DFT results

Zr2Ga (P-62m)
functional: r²SCAN
NN Zr–Ga separation: 2.75 Å

copper(I) bromide-IV
functional: r²SCAN+rVV10
splitting of the top two valence bands: 0.00 eV

BaDy₂Se₄ (Pnma)
functional: HSE06
remark: 4f levels left out
theoretical min. direct gap: 2.09 eV

Y₂ScIn₂ (Immm)
functional: r²SCAN
DOS at EF: 0.55 per eV per atom

VFeRu₂ (Fm3̄m)
functional: r²SCAN
dip position in the reflection spectrum: 430 nm
dip reflectivity R_dip: 63 %

Sb₂Se₂S (R3m)
functional: r²SCAN+rVV10
electron DOS mass mde: 0.30 m_e
effective DOS Nc (T = 300 K): 4.2e+18 cm^-3
energy separation to the next conduction band: 0.69 eV
hole effective mass: 0.53 m_e
mh* (DOS): 0.78 m_e
effective DOS Nv (T = 300 K): 1.7e+19 cm^-3

RhAuBi2 (P-3m1)
functional: r²SCAN
DOS at EF: 0.57 per eV per atom

YPuO₂Te (I4mm)
functional: r²SCAN
me*: 2.50 m_e

TlSr₂YBr₈ (P2/m)
functional: r²SCAN+rVV10
6s orbital population per Tl atom (occupied states): 2.0
Tl 6s-band center vs. VBM (occupied states): -3.28 eV
6p orbital population per Tl atom (occupied states): 0.8
4d orbital population per Y atom (occupied states): 1.6
4p orbital population per Br atom (occupied states): 5.6
Br 4p-band center vs. VBM (occupied states): -2.04 eV

Cs₃Cd₂PuCl₉ (P3̄m1)
functional: r²SCAN+rVV10
NN Cd–Cl separation: 2.62 Å
NN Pu–Cl separation: 2.75 Å
NN Cs–Cl separation: 3.71 Å

Y5Au2Te2 (Cmce)
functional: r²SCAN+rVV10
5p orbital population per Te atom (occupied states): 4.6
band center ε_5p − EF of occupied Te states: -4.04 eV

AcMg₂In₂ (I4/mmm)
functional: r²SCAN
minimum In–In interatomic distance: 2.83 Å
NN Mg–In separation: 2.92 Å
NN Ac–In separation: 3.63 Å